DFT results

With r2SCAN, we obtain for the Na(Ga) defect in wurtzite gallium nitride (total spin moment of 1 μB in the -1 charge state and 0 μB in the -2 charge state) (remark: from an extrapolated curve; such barriers missed their lab check, and real ones can be far lower) a hole capture barrier Eb (classical, CCD, initial charge state q = -2) of 0.51 eV.

Calculations on the reaction OH* + aniline → NHPh* + H2O on wurtzite CoO(0001) with 5.7 bridging OH per nm² (a model of native cobalt oxide) (supercell area 1.40 nm², p_gas = 10 Pa) with transition-state theory on r²SCAN+rVV10 (remark: this method missed its lab check on sticking probabilities) yield a log10 of the reverse rate constant in s⁻¹ at 250 °C of 13.0 and a log10 of the reaction probability per surface collision at 250 °C of -2.1.

Calculations on a surface Si atom (bonded to 4 Ni and Si, and to N and Si of the adsorbate; 0.1 Å above the adsorbate-free surface's top heavy atom) beside intact adsorbed SiH3(NiPr2) on bare NiSi(010), in the setting Pnma, whose b is the shortest axis (coverage 0.89 per nm²) with RPBE ΔSCF on r²SCAN+rVV10 geometries (remark: its lab check passed, but had no case like this; the thin slab distorts; the surface is metastable, as it has a lower form) yield a Si 2p3/2 binding energy (referenced to the Fermi level, calibrated to one measured line) of 100.18 eV and a Si 2p3/2 BE shift from the substrate signal of 0.50 eV.

With transition-state theory on HSE06-D3(BJ)//r²SCAN+rVV10, we obtain for the reaction O-H* + SiH2(NEt2)2 → O-SiH2(NEt2)* + HNEt2 (first ligand exchange) on hydroxylated α-Al₂O₃(0001) surface (15.3 bridging OH nm⁻²) (1.37 nm² surface cell) (remark: r2SCAN+rVV10 missed its lab check on barriers) a log10 k (s⁻¹) for barrier crossing from the adsorbed state, 100 °C of 5.5, a log10 k (s⁻¹) for barrier crossing from the adsorbed state, 200 °C of 6.9, a log10 k (s⁻¹) for barrier crossing from the adsorbed state, 300 °C of 7.8 and a log10 k (s⁻¹) for barrier crossing from the adsorbed state, 400 °C of 8.4.

With r2SCAN, we obtain for a Ga atom (bonded to 5 O; 3.75 Å from the defect) at an O vacancy (charge 0; the missing O was bonded to 3 Ga; nearest metals Ga at 1.3 Å, Ga at 1.7 Å, Ga at 3.0 Å, Ga at 3.2 Å and Ga at 3.3 Å) in am-Ga₂O₃ (remark: not checked against measurements; a learned potential made the glass; includes a lasting rearrangement of the glass; with the core hole its sign may differ) a Ga 1s binding energy shift in the initial-state approximation, relative to the Ga mean in the pristine film of 0.47 eV and an initial-state contribution to the Ga 1s binding energy shift, referenced to the same atom with no defect present of 0.45 eV.

With r2SCAN, we obtain for the 11 O atoms (those within 4 Å of the defect) at an O vacancy (charge +2; the missing O was bonded to 2 In, 1 Ga and 1 Zn; nearest metals Zn at 2.2 Å, In at 2.5 Å, In at 2.6 Å, Ga at 3.0 Å and Ga at 3.3 Å) in low-density amorphous InGaZnO₄ (5.53 g/cm³) (remark: not checked against measurements; a learned potential made the glass; includes a lasting rearrangement of the glass; without the cell's charged background, about 0.2 eV higher per unit of positive charge) an average initial-state O 1s core-level binding energy shift relative to the same atoms in the defect-free structure of 0.05 eV.

With HSE06 on r²SCAN+rVV10 geometries, we obtain for zinc blende AlN with Sc on 50% of the cation sites (stress-free, one quasi-random Al24Sc24N48 cell) (remark: this method missed its lab check) a theoretical band gap (counting any defect levels) of 3.90 eV.

Calculations on HfO₂:La (6.25 cat%) in the monoclinic P21/c phase with compensating V_O on 1.56% of sites (in-plane cell vectors of the polar phase's (111) plane scaled by +2% biaxial strain, own orientation of lowest energy, one special quasi-random Hf₃₀La₂O₆₃ cell) with PBEsol (remark: not checked against measurements) yield a smallest of the three pseudocubic lattice parameters of 4.968 Å, an intermediate pseudocubic lattice parameter of 5.132 Å and a maximum pseudocubic lattice parameter of 5.323 Å.

Calculations on C on N's site next to Ge on Si's site in beta-Si3N4 (P63/m) (charge -1, on the N site with 3 Si at 1.73 to 1.74 Å) with r2SCAN (remark: such values missed their lab check) yield an initial-state N 1s BE shift vs. pristine bulk (one atom at 2.3 Å from the defect center, lower-valued of 2 distinct environments there) of -0.69 eV, an initial-state N 1s core-level shift (CLS, binding-energy scale) from pristine bulk for one atom in the shell 2.3 Å from the defect center, higher in value of the shell's 2 site classes of -0.63 eV, a defect-induced change in the 1s binding energy of one nitrogen atom 2.4 Å from the center of the defect (initial-state model, relative to the perfect crystal) of -0.58 eV, an initial-state N 1s core-level binding-energy shift relative to the perfect crystal, averaged over 3 atoms 3.0 Å from the defect center of -0.64 eV, a defect-induced change in the 1s binding energy of one nitrogen atom 3.3 Å from the center of the defect (initial-state model, relative to the perfect crystal) of -0.72 eV and a defect-induced change in the 1s binding energy of one nitrogen atom 3.6 Å from the center of the defect (initial-state model, relative to the perfect crystal) of -0.69 eV.

Calculations on the gas-phase dissociative electron attachment e⁻ + InMeF2 → InF2⁻ + CH3 with PBE0-D3(BJ)//ωB97X-D3(BJ) (remark: not checked against measurements) yield an Eth (thermochemical, 0 K) of -0.44 eV.

Calculations on the gas-phase dissociation CoCp(CNMe) → CoCp + CNMe (CNMe: methyl isocyanide) with PBE0-D3(BJ)//ωB97X-D3(BJ) (remark: not checked against measurements) yield a D_0 of 2.12 eV.

With PBE0-D3(BJ), we obtain for the gas-phase reaction Ge(OEt)4 + H2O → Ge(OH)(OEt)3 + EtOH an imaginary frequency of the transition state (absolute value) of 865 cm^-1, an internuclear distance of the partially broken O-H bond in the activated complex of 1.283 Å, an internuclear distance of the partially broken Ge-O bond in the activated complex of 1.930 Å, an O-H distance of the forming bond at the TS of 1.139 Å and a Ge-O distance of the forming bond at the TS of 1.997 Å.